{"formula": "β-Si3N4(0001) with 6.0 × 10¹⁴ cm⁻² OH and 6.0 × 10¹⁴ cm⁻² NH", "case": "reaction N-H* + Hf(OtBu)4 → N-Hf(OtBu)3* + tBuOH (Hf(OtBu)4 = tetrakis(tert-butoxo)hafnium), in-plane cell area 1.50 nm²", "xc": "r²SCAN+rVV10", "remark": "the slab has a lower form", "q_Bader of the reacting H atom at the transition state [e]": 0.57, "q_Bader of the reacting Hf atom at the transition state [e]": 2.67, "q_Bader of the reacting O atom at the transition state [e]": -1.20}
{"formula": "methylated amorphous SiO2 (a model of SiOCH), with 2.8 Si-CH3 and 1.4 OH per nm²", "case": "reaction O-H* + Hf(NO3)4 → O-Hf(NO3)3* + HNO3, 1.45 nm² cell", "xc": "r²SCAN+rVV10", "remark": "one patch of a glass that a learned potential made; the saddle covers only an earlier part of the step; the slab may have a lower form", "q_Bader of the reacting H atom at the transition state [e]": 0.65, "q_Bader of the reacting Hf atom at the transition state [e]": 2.72}
{"formula": "model native oxide of Mo: a-MoO3, 4.1 OH nm⁻²", "case": "reaction O-H* + Mo(cht)(CO)3 → O-Mo(CO)3(cht·H)* (Mo(cht)(CO)3 = tricarbonyl(cycloheptatriene)molybdenum), in-plane cell area 1.46 nm²", "xc": "r²SCAN+rVV10", "remark": "its electronic state is in doubt; one patch of a glass that a learned potential made", "q_Bader of the reacting H atom at the transition state [e]": 0.42, "q_Bader of the reacting Mo atom at the transition state [e]": 1.53, "q_Bader of the reacting C atom at the transition state [e]": -0.15}
{"formula": "a-TiO2 (4.1 OH/nm²)", "case": "reaction O-H* + Hf(NMe2)4 → O-Hf(NMe2)3* + HNMe2 (Hf(NMe2)4 = tetrakis(dimethylamido)hafnium) at a full inhibitor layer of 3-hexyne (bound by hexyne + H* → C6H11*; 2.7 per nm²), in-plane cell area 1.46 nm²", "xc": "r²SCAN+rVV10", "remark": "an unconfirmed saddle; one patch of a glass that a learned potential made", "q_Bader of the reacting H atom at the transition state [e]": 0.55, "q_Bader of the reacting Hf atom at the transition state [e]": 2.44, "q_Bader of the reacting N atom at the transition state [e]": -1.24}
{"formula": "a-HfO2 (6.7 OH/nm²)", "case": "reaction O-H* + HfCp(NMe2)3 → O-Hf(C5H5)(NMe2)2* + HNMe2 (HfCp(NMe2)3 = (cyclopentadienyl)tris(dimethylamido)hafnium), in-plane cell area 1.19 nm²", "xc": "r²SCAN+rVV10", "remark": "one patch of a glass that a learned potential made", "q_Bader of the reacting H atom at the transition state [e]": 0.58, "q_Bader of the reacting Hf atom at the transition state [e]": 2.45, "q_Bader of the reacting N atom at the transition state [e]": -1.22}
{"formula": "amorphous Ta2O5 with 4.7 OH per nm²", "case": "reaction C2H5O* → C2H4 + O* + H* at a full inhibitor layer of ethanol (bound by EtOH + OH* → C2H5O* + H2O; 4.7 per nm²), 1.27 nm² cell", "xc": "r²SCAN+rVV10", "remark": "one patch of a glass that a learned potential made; the slab has a lower form", "q_Bader of the reacting H atom at the transition state [e]": 0.44}
{"formula": "bare (110) face of molybdenum", "case": "reaction BuPO3H2 → O2P(OH)Bu* + H* (by O-H scission; BuPO3H2 = butylphosphonic acid), in-plane cell area 1.12 nm²", "xc": "r²SCAN+rVV10", "q_Bader of the reacting H atom at the transition state [e]": 0.19}
{"formula": "hydroxylated β-Ga2O3(010), with 5.8 terminal OH and 5.8 bridging OH per nm²", "case": "reaction O-H* + AlMe2(OiPr) → O-AlMe(OiPr)* + CH4 (first ligand exchange), 1.37 nm² cell", "xc": "r²SCAN+rVV10", "Bader charge of reacting H (TS) [e]": 0.43, "Bader charge of reacting Al (TS) [e]": 2.50, "Bader charge of reacting C (TS) [e]": -0.67}